Calculated properties

Cs2LiBiCl6 in Fm-3m; r²SCAN+rVV10; crystallographic density Dx 3.98 g/cc; E_compound − E_competing phases -13 meV per atom; E_coh 3.30 eV/atom
HgSb2S4 in C2/m; r²SCAN; crystallographic density Dx 5.14 g/cc; E_compound − E_competing phases 21 meV per atom; E_coh 2.75 eV/atom
Na4O3 in P2/m; r²SCAN; computed Eg (direct) 2.26 eV
Os2CaSi2 in I4/mmm; linear response in PBEsol; λep 0.26
MgNaBO3 in C2/c; r²SCAN; crystallographic density Dx 2.97 g/cc; E_compound − E_competing phases -5 meV per atom; E_coh 5.54 eV/atom
Hf2Se in P6_3/mmc; GGA-PBEsol; bulk resistivity at room temperature 56.5 uOhm cm
Rh6LaSr4P6 in Im-3m; r²SCAN; heat of formation -0.98 eV/atom
Zn(IO3)(NO3) in P3; HSE; computed Eg (direct) 4.65 eV
RbTaO2(OH)2 in P31m; r²SCAN; E_compound − E_competing phases 10 meV per atom
Ta3Sb in Pm-3n; phonons alone in r²SCAN, at 300 K; electron mean free path λ at 300 K (r2SCAN) 5.8 nm
Sn3TlRb2F9 in P31m; GGA-PBEsol; average volume per atom 18.7 Å3/atom
CdCs2GeTe4 in I-42m; r²SCAN+rVV10; crystallographic density Dx 5.28 g/cc; E_coh 2.88 eV/atom